Simulation summary

Formula, Symmetry, System, Theory, Remark, Defect formation enthalpy ΔHf [eV]
Y2Sc2In3N7, R3m, "neutral Sc-on-Y antisite (site 1 of 2), 42-atom cell, from the pure elements", hybrid DFT (HSE06), doubtful: it includes the strain energy of another functional's geometry, -0.38